Calculated properties

DFT-r2SCAN run on ScAg₅Zn₂ (No. 38) finished: nearest neighbours (Ag–Ag) = 2.83 Å, nearest neighbours (Ag–Zn) = 2.84 Å, nearest neighbours (Sc–Ag) = 2.87 Å
r2SCAN+U run on Ruddlesden–Popper SrTb₂Fe₂O₇ finished: nearest neighbours (Fe–O) = 1.95 Å, nearest neighbours (Tb–O) = 2.19 Å, nearest neighbours (Sr–O) = 2.58 Å
DFT-r2SCAN run on Ti₄CuSi₄ (No. 12) finished: nearest neighbours (Cu–Si) = 2.30 Å, nearest neighbours (Si–Si) = 2.35 Å, nearest neighbours (Ti–Si) = 2.53 Å
DFT-r2SCAN run on Mg₂Pd₅Pt₄ (No. 2) finished: nearest neighbours (Mg–Pd) = 2.70 Å, nearest neighbours (Pd–Pd) = 2.73 Å, nearest neighbours (Pd–Pt) = 2.73 Å, nearest neighbours (Pt–Pt) = 2.73 Å
DFT-r2SCAN run on Au₂PdIn (No. 123) finished: nearest neighbours (Au–Au) = 2.88 Å, nearest neighbours (Pd–In) = 2.88 Å
DFT-r2SCAN run on CeCd2 (P6/mmm) finished: nearest neighbours (Cd–Cd) = 2.95 Å, nearest neighbours (Ce–Ce) = 3.39 Å
DFT-r2SCAN run on VPd5Au2 (Pbam) finished: nearest neighbours (V–Pd) = 2.71 Å, nearest neighbours (Pd–Au) = 2.74 Å
DFT-r2SCAN run on VIrSi (P-6m2) finished: nearest neighbours (Ir–Si) = 2.38 Å, nearest neighbours (V–Ir) = 2.76 Å
DFT-r2SCAN run on Ti₂Au₆Al (No. 136) finished: nearest neighbours (Au–Al) = 2.66 Å, nearest neighbours (Ti–Au) = 2.72 Å
DFT-r2SCAN run on Ti₃Co₂Si₃ (No. 63) finished: nearest neighbours (Co–Si) = 2.20 Å, nearest neighbours (Ti–Si) = 2.52 Å
r2SCAN+U run on Cd2MnPuO6 (R-3) finished: nearest neighbours (Mn–O) = 1.93 Å, nearest neighbours (Cd–O) = 2.19 Å, nearest neighbours (Pu–O) = 2.21 Å
DFT-r2SCAN run on Ag₅BiSe₅ (No. 12) finished: nearest neighbours (Ag–Se) = 2.58 Å, nearest neighbours (Bi–Se) = 2.77 Å
r2SCAN+rVV10 run on CsBeAs (C2/m) finished: nearest neighbours (Be–As) = 2.22 Å, nearest neighbours (Cs–Be) = 3.50 Å
DFT-r2SCAN run on AgAuTa₂S₄ (No. 164) finished: nearest neighbours (Au–S) = 2.33 Å, nearest neighbours (Ag–S) = 2.40 Å, nearest neighbours (Ta–S) = 2.46 Å
DFT-r2SCAN run on MgTiNi₂Sn₂ (No. 160) finished: nearest neighbours (Ni–Sn) = 2.52 Å, nearest neighbours (Ti–Ni) = 2.55 Å, nearest neighbours (Mg–Ni) = 2.64 Å
r2SCAN+rVV10 run on C9H8S3 (P212121) finished: nearest neighbours (C–H) = 1.08 Å, nearest neighbours (C–C) = 1.39 Å, nearest neighbours (C–S) = 1.65 Å